Task: estimate the PBEsol result for the (100) surface of PdPb2Sn2 in P2/c (12.0 Å film).
Answer: work function φ 3.94 eV

Q: What does LDA give for the (100) facet of CaGe<sub>2</sub>Pd<sub>2</sub> in I4/mmm (film thickness 8.7 Å)?
A: The work function φ is 4.34 eV.

Task: estimate the LDA result for the (100) surface of Ag2CuSn in Pmn21 (4.6 Å film).
Answer: work function φ 4.78 eV

Q: What does PBE give for the (11-20) facet of AlNTi<sub>2</sub> in P6<sub>3</sub>/mmc (film thickness 6.0 Å)?
A: The work function φ is 3.32 eV.

Task: estimate the AM05 result for the (010) surface of NiSi in Pmmn (6.5 Å film).
Answer: work function φ 4.61 eV
In experiments on NiSi (Pnma), the work function is 4.82 eV.

Task: estimate the r2SCAN result for the (10-10) surface of Ta2N in P-31m (13.7 Å film).
Answer: work function φ 4.15 eV

Q: What does PBE give for the (11-20) surface of NiCuAl in P3m1 (4.0 Å film)?
A: The work function φ is 4.39 eV.

Q: What does r2SCAN give for the (100) surface of ZrLi in P4/nmm (7.5 Å film)?
A: The work function φ is 3.03 eV.

Task: estimate the LDA result for the (100) facet of GeNiTi in Pnma (film thickness 6.1 Å).
Answer: work function φ 3.24 eV

Task: estimate the PBEsol result for the (10-10) facet of IrMn<sub>3</sub> in P6<sub>3</sub>/mmc (film thickness 8.9 Å) (remark: doubtful).
Answer: work function φ 4.96 eV

Task: estimate the PBEsol result for the (001) facet of Ga<sub>4</sub>Ru<sub>3</sub> in C2/m (film thickness 4.8 Å).
Answer: work function φ 4.30 eV

Task: estimate the PBE result for the (101) facet of α-Si<sub>2</sub>W (film thickness 5.9 Å).
Answer: work function φ 5.12 eV
In the lab, Si2W (I4/mmm) shows a work function of 4.7 eV (approximate mid-value of reported values).